With r2SCAN+rVV10, we obtain for anatase TiO<sub>2</sub> co-doped with 1 La and 1 P on Ti sites per 16 formula units (space group P1, fully optimized lattice, most stable atomic arrangement found) (remark: not checked against measurements) a mean distance between titanium and its coordinating neighbours of 1.936 Å, an effective CN of Ti atoms of 5.6, a mean distance between lanthanum and its coordinating neighbours of 2.309 Å, an effective CN of La atoms of 5.4, a mean distance between phosphorus and its coordinating neighbours of 1.549 Å and an effective CN of P atoms of 4. With r2SCAN+rVV10, we obtain for polar orthorhombic (Pca21) HfO2 with Y on 12.5% of the cation sites, Ti on 6.25% of the cation sites and compensating vacancies on 3.12% of the O sites (stress-free, one quasi-random Hf26Y4Ti2O62 cell) (remark: the polar phase is strongly distorted) an average bond length l<sub>av</sub> of Ti of 1.957 Å. With r2SCAN+rVV10, we obtain for anatase TiO<sub>2</sub> co-doped with 3 Sb and 1 Li on Ti sites per 16 formula units (space group C2, fully optimized lattice, most stable atomic arrangement found) (remark: not checked against measurements) a mean distance between titanium and its coordinating neighbours of 1.943 Å, an effective CN of Ti atoms of 5.8, a mean distance between antimony and its coordinating neighbours of 1.967 Å, an effective CN of Sb atoms of 6, a mean distance between lithium and its coordinating neighbours of 2.071 Å and an effective CN of Li atoms of 5.7. Calculations on rutile TiO2 with 1 In for Ti and 1 Sb for Ti in 16 formula units (lowest arrangement found, stress-free, space group P1) with r2SCAN+rVV10 (remark: not checked against measurements; the rutile cell can't hold a distortion that may lower it) yield a mean distance between titanium and its coordinating neighbours of 1.955 Å, a shortest nearest-neighbour bond length at Ti sites of 1.872 Å, an effective CN of Ti atoms of 5.9, a maximum Ti displacement from the ideal position of 0.11 Å, a mean distance between antimony and its coordinating neighbours of 1.971 Å and a shortest nearest-neighbour bond length at Sb sites of 1.961 Å.